crystal; space group; functional; remark; result
Ni-Pd-Pt compound Ni2Pd6Pt; C2/m; DFT (r2SCAN); -; "nickel 3d density of states at the Fermi energy per eV per nickel atom 0.79; palladium 4d density of states at the Fermi energy per eV per palladium atom 0.78; platinum 5d density of states at the Fermi energy per eV per platinum atom 1.12"
Mg-Pd-Zn compound Mg17PdZn11; Cm; DFT (r2SCAN); -; "shortest Pd–Zn distance 2.58 Å; minimum Zn–Zn interatomic distance 2.58 Å; shortest Mg–Pd distance 2.77 Å; shortest Mg–Zn distance 2.78 Å; minimum Mg–Mg interatomic distance 2.92 Å"
Ca4Au3Ge; I4/mmm; DFT (r2SCAN); metallic, and in good metals electrons carry most of the heat; "K/G 2.18; P-wave velocity VP 3.46 km s⁻¹; sound velocity vT (shear mode) 1.84 km s⁻¹; average sound velocity 2.06 km s⁻¹; Debye temperature TD 214 K; κL,min 0.48 W/m·K"
HoInSnCl6 (holmium indium tin chloride); P312; r2SCAN+rVV10; -; "shortest Ho–Cl distance 2.63 Å; shortest Sn–Cl distance 2.83 Å; shortest In–Cl distance 3.14 Å"